Simulation summary

| Crystal | Symmetry | Case | Method | Remark | Result |
|---|---|---|---|---|---|
| bilayer of a-HfO2 on top of a-InGaZnO4 | - | O atom (bonded to 1 H at 0.97 Å, 1 Zn at 2.03 Å and 2 In at 2.12 to 2.33 Å; bonded to the added H; 5.4 Å into the amorphous InGaZnO4 from the interface) at Al on Ga's site with added H (charge +1; 6.1 Å into the amorphous InGaZnO4 from the interface) in a stack | r2SCAN ΔSCF on HSE06 geometries | atoms' shifts narrowly missed their lab check; one small model of the interface | O 1s chemical shift from the average binding energy in the bulk-like region of the amorphous InGaZnO4 in the absence of the defect 2.09 eV |
| gas-phase reaction RuCp2 + H2O → RuCp(OH) + CpH | - | - | ωB97M(2)//PBE0-D3(BJ) | not checked against measurements; the saddle lies below the separated products; the barrier from the reactants' complex may be much higher | ΔH‡ (298 K), one step, relative to separated reactants 225.9 kJ/mol |
| MoAl5 | P6322 | r2SCAN structure | HSE06 + Boltzmann transport with a constant mean free path | not checked against measurements | transverse ordinary magnetoresistance Δρ/ρ_0 (three-axis mean, B × mean free path = 100 T·nm) 0.65 %; transverse ordinary magnetoresistance Δρ/ρ_0 (three-axis mean, B × mean free path = 1000 T·nm) 20 %; longitudinal Lorentz-force magnetoresistance Δρ/ρ_0 (three-axis mean, B × mean free path = 100 T nm) 0.17 %; longitudinal Lorentz-force magnetoresistance Δρ/ρ_0 (three-axis mean, B × mean free path = 1000 T nm) 6.6 % |
| N5Ta3 | Cmcm, no. 63 | boron in an interstitial position | HSE | a lower state may be missing; this method missed its lab check | most positive thermodynamically stable charge state 3 e; minimum stable charge q_min 0.00 e |
| MeSO3H adsorbed on amorphous Al2O3 with 7.2 OH per nm² | - | coverage 0.90 × 10¹⁴ cm⁻², molecular state | ωB97M-V//r2SCAN+rVV10 | not checked against measurements; one small patch, and a learned potential made the glass; the surface is metastable, as it has a lower form; at best metastable, as a reacted form is lower in r2SCAN+rVV10 | adsorption energy (negative if bound) -1.41 eV |
| amorphous In-Ga-Zn oxide (In:Ga:Zn = 1:1:2) | - | Zn atom (bonded to 4 O; 3.89 Å from the defect) at interstitial H (charge -1; as H on metal; nearest metals Ga at 1.6 Å, Zn at 2.1 Å, Ga at 2.6 Å, Zn at 2.7 Å and Ga at 3.1 Å) | HSE06 on r2SCAN geometries | such values missed their lab check; a learned potential made the glass; usually not the lowest form at this charge | C_Q(⁶⁷Zn) 25.0 MHz |
| a rearranged form of amorphous Si3N4 with NH2 and NH, after replacing 3.4 NH2 per nm² by F | - | 1.16 nm² cell | r2SCAN+rVV10 | one patch of a glass that a learned potential made | mean net atomic charge (Bader) of added F with 1 Si neighbours -0.87 e; mean F-Si bond distance for added F coordinated to 1 Si 1.588 Å |
| alpha-quartz O2Si | - | substitutional vanadium impurity at the silicon site, net spin moment: 1 μB for charge 0, 2 μB for charge -1 | r²SCAN | such values missed their lab check | relaxation energy in charge state 0, from the equilibrium geometry of charge state -1 1.19 eV; dimensionless Huang–Rhys coupling constant S for the defect relaxing in charge state 0 from its charge -1 geometry 21; effective vibrational quantum ħΩ at charge 0 along the generalized coordinate Q between charge states 0 and -1 46 meV; relaxation energy in charge state -1, from the equilibrium geometry of charge state 0 1.22 eV; dimensionless Huang–Rhys coupling constant S for the defect relaxing in charge state -1 from its charge 0 geometry 23; effective vibrational quantum ħΩ at charge -1 along the generalized coordinate Q between charge states 0 and -1 43 meV |
| single Co adatom on In-substituted Cu(111) (In in 1/4 of the top layer) | - | - | GGA-PBEsol | the same calculation in r2SCAN+rVV10 missed its lab check on metal adatoms; the added element's arrangement is assumed | adsorption energy relative to the free atom (negative = bound) -3.748 eV |
| SiMeCl3 adsorbed on bare Ir(111) | - | coverage 0.98 × 10¹⁴ cm⁻², molecular state | r2SCAN+rVV10 | this method missed its lab check; at best metastable, as a reacted form is lower in r2SCAN+rVV10 | adsorption energy (negative if bound) -0.65 eV |
| 3C-SiC (F-43m) with Te on 0.926% of the C sites (4.5×10²⁰ cm⁻³) | - | periodic array of neutral dopants, at the undoped r2SCAN lattice, no spin-orbit coupling | LAK on r2SCAN geometries | not checked against measurements | E_F relative to the CB edge (undoped host, rigid bands, equal number of added electrons) 0.455 eV; rigid-band density of states at the Fermi level of the undoped host at the same electron concentration 3.2e+21 per eV per cm³ |
| Rh lattice-matched in-plane to an Ni(100) substrate | - | - | GGA-PBEsol | the same calculation in r2SCAN+rVV10 missed its lab check on wetting | energy per atom to add ML 1, referenced to strain-free bulk metal (negative if wetting) 0.26 eV; layer 2 addition energy per atom, relative to the equilibrium bulk metal 0.45 eV; surface energy change Δγ at 1 ML, with the film metal referenced to its bulk 0.71 J/m²; −E_ads per atom for the first monolayer, relative to free atoms (positive = bound) 6.41 eV |